DFT results

* dysprosium sesquioxide [Ia-3], Dy-site vanadium, substitutional on Wyckoff letter d (multiplicity 24), surrounded by 6 oxygen atoms averaging 2.28 Å away: r²SCAN Bader charge on V for defect charge state q = +2 2.32 e, Bader charge on V for defect charge state q = +1 2.16 e, Bader charge on V for defect charge state q = 0 1.92 e, Bader charge on V for defect charge state q = -1 1.51 e